First-principles data

## surface reaction cyclo[CH₂CH₂CH₂CH₂CH₂CH₂CH₂CH₂](ads) → cyclo[CH₂CH₂CH₂CH₂CH₂CH₂CH₂CH](ads) + H(ads) on Ir(100)
harmonic transition-state theory on RPBE//rev-vdW-DF2 results
remark: the reactant is unbound in this method, so this means little
log10 of the forward rate constant in s⁻¹ at 200 °C: 9.0
log10 of the forward rate constant in s⁻¹ at 300 °C: 9.6
log10 of the forward rate constant in s⁻¹ at 400 °C: 10.1

## initially bare GaN(101̄0) surface at HBr coverage of 6.1 nm⁻², 0.99 nm² supercell
r2SCAN+rVV10 results
mean Bader charge of added H bonded to 1 N: 0.41 e
mean bonded H-N interatomic distance, added H attached to 1 N: 1.026 Å